Calculated properties

formula  symmetry  case  functional  remark  result
amorphous InGaZnO4 with 6.9 OH per nm²  -  band of the bend of OH bonded to Ga (one mode per cell) at the reacting site before the step O-H* + SiH3(NiPr2) → O-SiH3* + HNiPr2, 1.2 nm² cell  rev-vdW-DF2  not checked against measurements; one small patch, and a learned potential made the glass  infrared intensity (per cell, field normal to the surface) 13 km/mol
dehydrated a-SiO2 (strained, exposed Si sites, 1.4 free OH nm⁻²)  -  Cl atom (bonded to Hf, and to Si of the surface; Cl-Hf 2.65 Å, Cl-surface Si 2.21 Å) of intact adsorbed HfCp2Cl2, coverage 0.69 per nm²  HSE06 ΔSCF on r²SCAN+rVV10 geometries  its lab check passed, but had no case like this; one small patch, and a learned potential made the glass; the surface is metastable, as it has a lower form  core-level Cl 2p3/2 binding energy (from the vacuum level of the adsorbate-free surface, calibrated to one measured line) 206.01 eV
V_O + 2H defect close to the interface of SiO2 on the polar faces of GaN  -  2.5 Å into the amorphous SiO2 from interface 1, the Ga face, (0001), of GaN against SiO2  HSE06  one site in one model; the defect moves or rebonds away from this site; the passivant doesn't stay bonded at the defect; not checked against measurements  binding energy (positive if bound) relative to 2 free H atoms (Fermi level at the VBM of GaN) 8.45 eV
substitutionally In-doped w-CdS (P6_3mc), In on 6.25% of the Cd sites, 1.2×10²¹ cm⁻³  -  periodic array of neutral dopants, at the undoped r2SCAN+rVV10 lattice, no spin-orbit coupling  LAK on r²SCAN geometries  not checked against measurements  Fermi level above the conduction band edge (undoped host with as many electrons in rigid bands) 1.285 eV; density of states at the Fermi level (undoped host with as many electrons in rigid bands) 2.3e+21 per eV per cm³
SiH3OC(CH3)(CHC(CH3)(O))* on Ir(100)  -  -  r²SCAN+rVV10//rev-vdW-DF2  the same calculation in rev-vdW-DF2 missed its lab check on binding energies; a lower, chelated state may have been missed  harmonic free energy of adsorption at 10 Pa (200 °C) -1.04 eV; harmonic free energy of adsorption at 10 Pa (300 °C) -0.73 eV; harmonic free energy of adsorption at 10 Pa (400 °C) -0.42 eV
Ti(CH3)Cl3* dissociation into TiCl3* and CH3* on the Si/Ti-terminated Ti5Si3(0001) surface  -  -  RPBE//rev-vdW-DF2  the program warned about an electronic state; a stray imaginary mode, so a lower structure may lie near; it probably has a faster way to split  activation barrier from the adsorbed reactant 0.58 eV
CH2CHCH2/NiSi(010) (Ni/Si-terminated, axis convention b < a < c)  -  -  optB88-vdW//rev-vdW-DF2  the same calculation in rev-vdW-DF2 missed its lab check  formation energy (against CH4(g) and H2(g)) 1.62 eV
gaseous HfOI  -  name: iodooxohafnium  G0W0@ωB97X-D3(BJ)//ωB97X-D3(BJ)  not checked against measurements  binding energy of occupied level 1 (counted from the highest, with levels of like energy grouped) 7.7 eV; binding energy of occupied level 2 (counted from the highest, with levels of like energy grouped) 9.9 eV; binding energy of occupied level 3 (counted from the highest, with levels of like energy grouped) 10.2 eV; binding energy of occupied level 4 (counted from the highest, with levels of like energy grouped) 11.1 eV; binding energy of occupied level 5 (counted from the highest, with levels of like energy grouped) 11.5 eV; binding energy of occupied level 6 (counted from the highest, with levels of like energy grouped) 11.5 eV
wurtzite AlN  P63mc  Si on Al's site next to a vacancy of Al, net spin 3 μB at charge +1 and 2 μB at charge 0  DD-r²SCAN + one-dimensional multiphonon theory with HSE06 coupling  the spin is unsure; from an extrapolated curve; such values missed their lab check badly, and real capture can be far faster  direct multiphonon capture cross-section at 300 K (hole capture at charge 0) 1.1e-18 cm²
a-In–Ga–Zn–O with cation ratio In:Ga:Zn = 1:4:1  -  Ga atom (bonded to 4 O; 3.45 Å from the defect) at an O vacancy holding one H (charge -1; as H on metal; the missing O was bonded to 1 In, 1 Ga and 2 Zn; nearest metals Zn at 1.9 Å, Zn at 2.0 Å, Ga at 2.2 Å, In at 2.2 Å and Ga at 3.4 Å)  LAK on r²SCAN geometries  such values missed their lab check; a learned potential made the glass; metals trap two of the electrons, and in HSE06 such forms are almost never as stable as charge +1; includes a lasting rearrangement of the glass  quadrupole coupling C_Q of ⁷¹Ga 16.4 MHz
Al_Si close to the SiO2–Si(001) interface  -  3.6 Å into the Si from interface 1  r2SCAN  one site in one model; shallow levels aren't counted  stable charge across the gap of Si -1 e
attack of H3PO4(aq) that breaks the Si–N bond of SiF3-N(SiH3)2 (a cluster representing silicon nitride)  -  2 further explicit waters, etchant at 1 mol/L, associative path  ωB97M-V/C-PCM//B3LYP-D4  this method missed its lab check; in ωB97M-V/SMD it lies below a neighboring minimum, so is no barrier from that side  Gibbs energy of the second transition state relative to the separated reactants (H transfer, 25 °C) 24.2 kJ/mol
AlI3 on the Al/Co-terminated (110) surface of CoAl at an initial I coverage of 3.3 atoms nm⁻²  -  0.91 nm² cell  rev-vdW-DF2  this method missed its lab check on clean surfaces; an adsorbate has partly split; it may split as it lands; a ligand has nearly left the adsorbed molecule  change in adsorption energy from the clean surface (positive if weaker) 0.83 eV
monoclinic HfO2  -  carbon–niobium defect pair (C(O)–Nb(Hf)), charge +2, spin 1/2, on the O site with 3 Hf at a mean 2.08 Å, about C1 symmetry, nucleus: O with 1 C at 1.40 Å, 1 Nb at 2.19 Å and 2 Hf at 2.23 to 2.24 Å, 1.4 Å from the atom with the most spin  HSE06  -  isotropic ¹⁷O hyperfine coupling a -10.3 MHz; axial ¹⁷O hyperfine coupling b (A∥ = a + 2b) -12.6 MHz; quadrupole coupling eQVzz/h of ¹⁷O -6.56 MHz; field-gradient asymmetry η 0.24; net spin on the atom (in its Voronoi cell) 0.078 electrons; net s spin on the atom (in its PAW sphere) 0.001 electrons
interface-adjacent O vacancy for o-Hf0.5Zr0.5O2(100) on a-Al2O3  -  5.9 Å into the orthorhombic Hf0.5Zr0.5O2 from interface 1, total charge 0, reaction: among the atoms of the O vacancy + H2, a step that breaks Zr-H and Hf-H and forms Hf-H  RPBE  one path at one site in one model; not checked against measurements  energy of the final state relative to the neutral site alone and H2 in the gas -0.63 eV
NbSi2  P6222  dissolved Sb, rich limits set by the pure elements or spontaneous vacancies, ignoring other compounds  optB86b-vdW on r²SCAN geometries  the same calculation in r2SCAN missed its lab check  equilibrium activation energy of diffusion by Si vacancies, from its most stable site (Nb-rich) 2.10 eV; equilibrium activation energy of diffusion by Si vacancies, from its most stable site (Si-rich) 2.90 eV